Calculated properties

Formula	Symmetry	Case	Method	Result
scandium platinum selenide (Sc6PtSe2)	P-62m	-	DFT-HSE06	formation energy per atom -1.07 eV/atom
tin molybdenum sulfide (SnMoS4)	Cm	-	r2SCAN+D3(BJ)	cell volume per atom 20.1 Å³/atom
Ga6S6SeTe2	C2/m	-	rev-vdW-DF2	ρ_calc 4.955 g/cc; ⟨d_NN⟩ 2.476 Å; cell length a 6.314 Å; b 10.93 Å; c lattice constant 9.408 Å; angle between the a and c axes of the conventional cell 102.8 °
Gd2O2Te	I4/mmm	(101) surface, 11.2 Å film	DFT-PBEsol	electron affinity (EA) 1.84 eV